Calculated properties

We ran PBE+D3 on Ag2FBr (Pmmn) and found that its calculated band gap Eg is 0.0 eV.
When Sn3GeSi2 (P3m1) is calculated with HSE03, the calculated band gap Eg is 0.3 eV.